r²SCAN+rVV10 predicts that trigonal Pt4NbTa [P-3m1] has a density of states within about 0.4 eV of the Fermi level of 1.018 states/eV per atom.
PBEsol gives Sn6AlGa2N3 [C2/m] a density of states within about 0.4 eV of the Fermi level of 0.337 states/eV per atom.
HSE06+D3(BJ) predicts that orthorhombic BiNi4Hf4Sb3 [Amm2] has a density of states within about 0.4 eV of the Fermi level of 0.452 states/eV per atom.
HSE06 gives La4FeCuCo2Ge8 [Cm] (at 5 GPa) a density of states within about 0.4 eV of the Fermi level of 0.296 states/eV per atom.
PBEsol predicts that monoclinic V6Nb2SiGe3 [C2] (on the lattice of Hf2V6SiGe3) has a density of states within about 0.4 eV of the Fermi level of 1.020 states/eV per atom.
HSEsol gives Ga4AlBN4Sb2 [Cm] a density of states within about 0.4 eV of the Fermi level of 0.112 states/eV per atom.
HSE06 gives Zr2IrCo [R-3m] (+2.25% shear strain between [110] and [001]) a density of states within about 0.4 eV of the Fermi level of 0.338 states/eV per atom and a largest spin moment on one atom of 1.853 μB.
PBEsol predicts that rhombohedral Fe2Se3 [R-3] (spins alternating (10-10) planes) has a density of states within about 0.4 eV of the Fermi level of 1.045 states/eV per atom, a largest spin moment on one atom of 1.555 μB and an energy relative to the ferromagnetic start of -2.33 meV per Fe atom.
SOGGA predicts that tetragonal Ni6SnMn [P4/mmm] has a density of states within about 0.4 eV of the Fermi level of 1.005 states/eV per atom, a spin polarisation near the Fermi level of 3.91 % and a largest spin moment on one atom of 3.217 μB.
TPSS predicts that MgZnCu2N [P4/mmm] has a density of states within about 0.4 eV of the Fermi level of 0.342 states/eV per atom.
r2SCAN gives LuScNb2Si2 [Ima2] a density of states within about 0.4 eV of the Fermi level of 0.684 states/eV per atom.
r2SCAN predicts that triclinic PdCoPt6Fe8 [P-1] (at 10 GPa) has a density of states within about 0.4 eV of the Fermi level of 0.507 states/eV per atom, a spin polarisation near the Fermi level of -52.98 % and a largest spin moment on one atom of 3.282 μB.
PBEsol predicts that Ba3Sr3Ir3Al2Ga [Cm] has a density of states within about 0.4 eV of the Fermi level of 0.836 states/eV per atom.
r2SCAN predicts that In2GaSb3 [C2/c] has a density of states within about 0.4 eV of the Fermi level of 0.550 states/eV per atom and an energy relative to the Immm order of -1.335 meV/atom.
PBEsol predicts that Al3B3Sb4As2 [P3m1] (-0.8% biaxial strain in the (0001) plane) has a density of states within about 0.4 eV of the Fermi level of 0.160 states/eV per atom, an energy relative to the unstrained cell of 0.900 meV/atom and a mean in-plane stress, positive in tension of -0.726 GPa.
HSE06 predicts that In2AlSb3 [Fmmm] (remark: doubtful: the cells may differ in a second way, such as a distortion that only some of them made, so their differences needn't come from the stated change) has a density of states within about 0.4 eV of the Fermi level of 0.458 states/eV per atom.
r²SCAN+rVV10 predicts that monoclinic VZrHf2Se8 [C2/m] has a density of states within about 0.4 eV of the Fermi level of 0.299 states/eV per atom, a spin polarisation near the Fermi level of 66.91 % and a largest spin moment on one atom of 1.457 μB.
r2SCAN gives TaV2Rh3Ni6 [C2/m] (+4.5% biaxial strain in the (100) plane, other dimensions held) a density of states within about 0.4 eV of the Fermi level of 0.984 states/eV per atom, an energy relative to the unstrained cell of 80.44 meV/atom and a mean in-plane stress, positive in tension of 20.87 GPa.
PBEsol predicts that triclinic Sc4AsTeSe3 [P-1] (P-1 order with 44% unlike pairs) has a density of states within about 0.4 eV of the Fermi level of 0.320 states/eV per atom and an energy relative to the Cm order of -7.635 meV/atom.
PBEsol predicts that monoclinic IrLa4O7 [C2/m] (at 2 GPa) has a density of states within about 0.4 eV of the Fermi level of 0.228 states/eV per atom.
HSE12s predicts that triclinic AgPd4Mn [P-1] has a density of states within about 0.4 eV of the Fermi level of 0.316 states/eV per atom and a largest spin moment on one atom of 4.585 μB.
r2SCAN gives cubic PuB12 [Fm-3m] a density of states within about 0.4 eV of the Fermi level of 0.161 states/eV per atom, a spin polarisation near the Fermi level of 20.41 % and a largest spin moment on one atom of 4.225 μB.
r2SCAN gives SrMgZnSi2 [P42/mmc] a density of states within about 0.4 eV of the Fermi level of 0.265 states/eV per atom and an energy relative to the I-4m2 order of 11.30 meV/atom.
OFR2 predicts that tetragonal Pd12Mn3Mo [P4/mmm] has a density of states within about 0.4 eV of the Fermi level of 0.799 states/eV per atom, a spin polarisation near the Fermi level of 11.20 % and a largest spin moment on one atom of 4.010 μB.